| crystal | space group | case | theory | remark | change in the rigid work of separation per Al atom (from the pure crystal's) [eV] | peak traction (in rigid separation, estimated at r2SCAN's peak opening) [GPa] | relative change in the peak traction (from the pure crystal's, estimated at r2SCAN's peak opening) [%] |
|---|---|---|---|---|---|---|---|
| Cu (copper) | Fm$\bar{3}$m, No. 225 | (111) cleavage through a layer of substitutional Al on Cu sites, Γ_Al = 18.09 nm⁻² (1 per primitive 2D cell), cell charge q = 0, cleaved between atomic planes spaced by 2.06 Å | RPBE on rescaled r2SCAN geometries | not checked against measurements | -0.11 | 16.4 | -5.5 |